Calculated properties

r2SCAN+rVV10 gives tetragonal BiIn₂K₂Sb (space group P4/nmm, No. 129) a mass per unit volume of 4.85 g/cc, an energy relative to competing phases of 71 meV atom⁻¹, a cohesive energy per atom of 2.47 eV per atom and a D(EF) of 0.27 per eV per atom.
r2SCAN predicts that hexagonal Ga₂Dy (space group P6/mmm, No. 191) has a mass per unit volume of 8.12 g/cc, an energy relative to competing phases of -76 meV atom⁻¹ and a D(EF) of 0.35 per eV per atom.
r2SCAN predicts that orthorhombic NiTiB (space group Cmcm, No. 63) has a mass per unit volume of 6.25 g/cc, an energy relative to competing phases of 68 meV atom⁻¹, a cohesive energy per atom of 5.89 eV per atom and a D(EF) of 0.56 per eV per atom.
r2SCAN+rVV10 gives hexagonal GdCsS₂ (space group P6₃/mmc, No. 194) a mass per unit volume of 5.03 g/cc, an energy relative to competing phases of -165 meV atom⁻¹ and a cohesive energy per atom of 4.95 eV per atom.
PBEsol predicts that Ti2Pt9Sn (space group P4/mmm) has a mass per unit volume of 17.88 g/cc, an energy relative to competing phases of -1 meV atom⁻¹ and a D(EF) of 0.30 per eV per atom.
r2SCAN gives tetragonal beta-bismuth sesquioxide a mass per unit volume of 8.90 g/cc, an energy relative to competing phases of 8 meV atom⁻¹ and a cohesive energy per atom of 3.89 eV per atom. Measurements on it find a density of 9.17 g/cm³ (β, metastable phase). Measurements on Bi2O3 (P21/c) find a cohesive energy of 3.61 eV per atom (heats of formation).
r2SCAN predicts that rhombohedral ScGdN₂ (space group R-3m, No. 166) has a mass per unit volume of 7.16 g/cc, an energy relative to competing phases of 81 meV atom⁻¹ and a cohesive energy per atom of 6.30 eV per atom.
r2SCAN+U gives triclinic MoCu₃O₆ (space group P1, No. 1) a mass per unit volume of 5.76 g/cc and an energy relative to competing phases of 88 meV atom⁻¹.
r2SCAN predicts that orthorhombic GaInNi₂ (space group Pmm2, No. 25) (without spin polarization) has a mass per unit volume of 8.16 g/cc, a cohesive energy per atom of 3.92 eV per atom and a D(EF) of 0.441 per eV per atom.
r2SCAN predicts that orthorhombic In₂PdEu (space group Cmcm, No. 63) has a mass per unit volume of 8.60 g/cc, an energy relative to competing phases of -28 meV atom⁻¹, a cohesive energy per atom of 3.49 eV per atom and a D(EF) of 0.58 per eV per atom.
r2SCAN predicts that BeSi2 (space group Cmcm) has a mass per unit volume of 2.19 g/cc, a cohesive energy per atom of 4.03 eV per atom and a D(EF) of 0.342 per eV per atom.
r2SCAN predicts that orthorhombic WNb₃ (space group Pmma, No. 51) has a mass per unit volume of 11.07 g/cc, an energy relative to competing phases of 11 meV atom⁻¹, a cohesive energy per atom of 6.83 eV per atom and a D(EF) of 1.09 per eV per atom.